Calculated properties

At the ωB97M-V//ωB97X-D3(BJ) level, the unimolecular decomposition CrO$_2$F$_2$⁻ → F⁻ + CrO$_2$F in vacuum (remark: not checked against measurements; unsure, as CCSD(T) disagrees; the double hybrid and the other functionals disagree) shows a dissociation energy at 0 K of 4.58 eV.
At the ωB97M-V//ωB97X-D3(BJ) level, the gas-phase dissociation Sn(nBu)Cl2⁻ → SnCl2⁻ + nBu (remark: not checked against measurements) shows a dissociation energy at 0 K of 2.41 eV.
According to ωB97M-V//ωB97X-D3(BJ), the gas-phase dissociation HfBr(NMe2)3⁺ → HfBr(NMe2)2⁺ + NMe2 (remark: not checked against measurements) has a dissociation energy at 0 K of 2.71 eV.
At the ωB97M-V//ωB97X-D3(BJ) level, the gas-phase dissociation NiCp(allyl)⁺ (rearranged) → NiCp⁺ + allyl (remark: not checked against measurements; the double hybrid and the other functionals disagree) shows a dissociation energy at 0 K of 2.99 eV.
At the ωB97M-V//ωB97X-D3(BJ) level, the gas-phase dissociation ZrCl3(NHtBu)⁺ → ZrCl2(NHtBu) + Cl⁺ (remark: not checked against measurements) shows a dissociation energy at 0 K of 9.23 eV.
According to ωB97M-V//ωB97X-D3(BJ), the gas-phase dissociation Ca(O2CH)2⁺ (rearranged) → Ca(O2CH)⁺ + O2CH (remark: not checked against measurements) has a dissociation energy at 0 K of 1.37 eV.
At the ωB97M-V//ωB97X-D3(BJ) level, the gas-phase dissociation GaMe(NH3)⁺ → Ga(NH3) + CH3⁺ (remark: not checked against measurements) shows a dissociation energy at 0 K of 5.70 eV.
At the ωB97M-V//ωB97X-D3(BJ) level, the gas-phase dissociation SOBr⁻ → SBr⁻ + O (remark: not checked against measurements; a ground state's spin is unsure) shows a dissociation energy at 0 K of 4.15 eV.
At the ωB97M-V//ωB97X-D3(BJ) level, YBr⁺ → Y⁺ + Br in the gas phase (remark: not checked against measurements; includes a large, rough spin-orbit shift; a ground state's spin is unsure; spin-contaminated) shows a dissociation energy at 0 K of 4.05 eV.
At the ωB97M-V//ωB97X-D3(BJ) level, the gas-phase dissociation AlCl3(NCMe)⁻ → AlCl3⁻ + MeCN (NCMe: acetonitrile) (remark: not checked against measurements) shows a dissociation energy at 0 K of 1.20 eV.
According to ωB97M-V//ωB97X-D3(BJ), the gas-phase dissociation CHF=CH⁺ (rearranged) → C2H2 + F⁺ (parent molecule: 2-fluorovinyl radical) (remark: not checked against measurements) has a dissociation energy at 0 K of 10.88 eV.
At the ωB97M-V//ωB97X-D3(BJ) level, the gas-phase dissociation TiMe3⁻ → TiMe2⁻ + CH3 (remark: not checked against measurements; a ground state's spin is unsure; spin-contaminated) shows a dissociation energy at 0 K of 2.73 eV.
According to ωB97M-V//ωB97X-D3(BJ), the gas-phase dissociation AlMe2(nBu)⁻ → AlMe2⁻ + nBu (remark: not checked against measurements; the ion is at best metastable) has a dissociation energy at 0 K of 2.38 eV.
At the ωB97M-V//ωB97X-D3(BJ) level, the gas-phase dissociation TiOF⁻ → TiF + O⁻ (remark: not checked against measurements; unsure, as CCSD(T) disagrees; a ground state's spin is unsure) shows a dissociation energy at 0 K of 6.54 eV.
According to ωB97M-V//ωB97X-D3(BJ), the gas-phase dissociation LaCl2(NMe2)⁺ → LaCl(NMe2)⁺ + Cl (remark: not checked against measurements) has a dissociation energy at 0 K of 2.92 eV.
According to ωB97M-V//ωB97X-D3(BJ), the gas-phase dissociation SiMe2(NC4H8)⁻ → SiMe2 + NC4H8⁻ (ligand: pyrrolidino) (remark: not checked against measurements) has a dissociation energy at 0 K of 3.17 eV.
At the ωB97M-V//ωB97X-D3(BJ) level, the gas-phase dissociation SiCl3(NHtBu)⁻ → SiCl3 + NHtBu⁻ (remark: not checked against measurements) shows a dissociation energy at 0 K of 4.01 eV.
At the ωB97M-V//ωB97X-D3(BJ) level, the gas-phase dissociation WCp2H⁺ → WCpH⁺ + Cp (remark: not checked against measurements) shows a dissociation energy at 0 K of 5.86 eV.
According to ωB97M-V//ωB97X-D3(BJ), the breakup of the free AuCl⁺ molecular ion into atomic gold and Cl⁺ (remark: not checked against measurements; includes a large, rough spin-orbit shift) has a dissociation energy at 0 K of 5.67 eV.
According to ωB97M-V//ωB97X-D3(BJ), the gas-phase dissociation Hf(MeCp)2⁻ → Hf(MeCp) + MeCp⁻ (remark: not checked against measurements; more diffuse functions might bind the anion more) has a dissociation energy at 0 K of 2.95 eV.
According to ωB97M-V//ωB97X-D3(BJ), SiBr⁺ formation from gaseous SiBr$_2$⁺ by neutral loss of Br (remark: not checked against measurements) has a dissociation energy at 0 K of 1.52 eV.
According to ωB97M-V//ωB97X-D3(BJ), the gas-phase dissociation FeCpEt(CO)⁺ → FeEt(CO) + Cp⁺ (remark: not checked against measurements) has a dissociation energy at 0 K of 4.78 eV.
At the ωB97M-V//ωB97X-D3(BJ) level, the unimolecular decomposition FeI$_2$(CO)$_2$⁻ → I⁻ + FeI(CO)$_2$ in vacuum (remark: not checked against measurements) shows a dissociation energy at 0 K of 1.95 eV.
At the ωB97M-V//ωB97X-D3(BJ) level, the gas-phase dissociation Ru(PhEt)(cod)⁻ → Ru(cod)⁻ + PhEt (PhEt: ethylbenzene, cod: 1,5-cyclooctadiene) (remark: not checked against measurements; the ion is at best metastable; a dipole-bound anion wouldn't show in this basis) shows a dissociation energy at 0 K of 2.17 eV.
At the ωB97M-V//ωB97X-D3(BJ) level, the gas-phase dissociation TaCl4(OPh)⁺ → TaCl4⁺ + OPh (remark: not checked against measurements) shows a dissociation energy at 0 K of 2.06 eV.
At the ωB97M-V//ωB97X-D3(BJ) level, the dissociation of W(C$_6$H$_6$)⁺ into W⁺ and C$_6$H$_6$ in the gas phase (remark: not checked against measurements) shows a dissociation energy at 0 K of 3.70 eV.
At the ωB97M-V//ωB97X-D3(BJ) level, the unimolecular decomposition BeF$_2$⁻ → F⁻ + BeF in vacuum (remark: not checked against measurements; the ion is at best metastable) shows a dissociation energy at 0 K of 3.77 eV.
At the ωB97M-V//ωB97X-D3(BJ) level, IrO⁺ formation from gaseous Ir(O)H⁺ by neutral loss of H (remark: not checked against measurements) shows a dissociation energy at 0 K of 2.99 eV.
According to ωB97M-V//ωB97X-D3(BJ), the gas-phase dissociation BH(AsH3)⁻ (rearranged) → B(AsH3) + H⁻ (remark: not checked against measurements) has a dissociation energy at 0 K of 6.63 eV.
According to ωB97M-V//ωB97X-D3(BJ), the gas-phase dissociation WF5(OSiMe3)⁻ → WF5⁻ + OSiMe3 (remark: not checked against measurements) has a dissociation energy at 0 K of 4.82 eV.
At the ωB97M-V//ωB97X-D3(BJ) level, the gas-phase dissociation Si(NMe2)3(OH)⁺ → Si(NMe2)3⁺ + OH (remark: not checked against measurements) shows a dissociation energy at 0 K of 3.24 eV.
At the ωB97M-V//ωB97X-D3(BJ) level, the gas-phase dissociation PtMe3⁺ → PtMe2⁺ + CH3 (remark: not checked against measurements) shows a dissociation energy at 0 K of 3.02 eV.